Calculated properties

| Compound | Method | Remark | Theoretical insulator gap [eV] |
|---|---|---|---|
| Y0.9La0.1O1.5/Si3Ge | dielectric-dependent PBE0 | a learned potential made the glass; this method failed its lab check | 5.562 |